Calculated properties

With ωB97X-D3(BJ), we obtain for the formation of Nb(SiCl2CH3)(CH3)2Cl2 from Nb(CH3)3Cl2 and SiCl2 via gas-phase insertion an internuclear distance R(Nb-C) of the ruptured bond in the reaction product of 3.94 Å, a Mayer bond order between the formerly bonded Nb and C atoms in the product of 0.00, a d(Nb–Si) of the new bond in the product of 2.58 Å, a product Mayer bond order for the newly created Nb–Si bond of 0.93, a d(Si–C) of the new bond in the product of 1.86 Å and a product Mayer bond order for the newly created Si–C bond of 1.18.